Formula & System & Theory & Remark & Mean high-frequency relative permittivity \\
\hline
tetragonal (P42/nmc) Hf0.5Zr0.5O2 with N on 3.12% of the anion sites and F on 3.12% of the anion sites & stress-free, one quasi-random Hf16Zr16O60N2F2 cell & HSE06 hybrid DFT & not checked against measurements; the tetragonal cell is distorted, and is tetragonal only on average & 4.57 \\
monoclinic (P21/c) Hf0.25Zr0.75O2 with La on 12.5% of the cation sites and compensating vacancies on 3.12% of the O sites & stress-free, one quasi-random Zr21Hf7La4O62 cell & DFT-LDA & not checked against measurements & 5.12 \\
t-phase HfO$_2$ (space group P42/nmc) with 12.5 cation% Ce & polar-phase (001) in-plane lattice, ε$_∥$ = -2%, this phase in its lowest-energy epitaxial orientation, single quasirandom Hf$_{28}$Ce$_4$O$_{64}$ supercell & r2SCAN+rVV10 & not checked against measurements; the tetragonal cell is distorted, and is tetragonal only on average; the cell is held, and may deform if free & 5.01 \\
polar orthorhombic (Pca21) Hf0.5Zr0.5O2 with Ba on 6.25% of the cation sites and W on 6.25% of the cation sites & stress-free, one quasi-random Hf14Zr14Ba2W2O64 cell & DFT-LDA & not checked against measurements & 5.48 \\
Mg-doped polar orthorhombic Hf$_{0.25}$Zr$_{0.75}$O$_2$ (Pca2₁) with Mg on 6.25% of cation sites and charge-compensating vacancies on 3.12% of O sites & cell and ions relaxed to zero stress, single Zr$_{23}$Hf$_7$Mg$_2$O$_{62}$ SQS cell & HSE06 hybrid DFT & not checked against measurements & 4.48 \\
monoclinic (P21/c) HfO2 with V on 12.5% of the cation sites and N on 6.25% of the anion sites & stress-free, one quasi-random Hf28V4O60N4 cell & DFT-LDA & not checked against measurements & 5.56 \\
monoclinic (P21/c) HfO2 with Se on 6.25% of the anion sites & stress-free, Hf32O60Se4 cell & DFT-LDA & not checked against measurements & 5.59 \\
tetragonal polymorph of HfO$_2$ (P42/nmc) with 3.12% of its cation sites taken by Si and 3.12% by Ce & cell and ions relaxed to zero stress, single Hf$_{30}$SiCeO$_{64}$ SQS cell & r2SCAN+rVV10 & not checked against measurements; the tetragonal cell is distorted, and is tetragonal only on average & 4.75 \\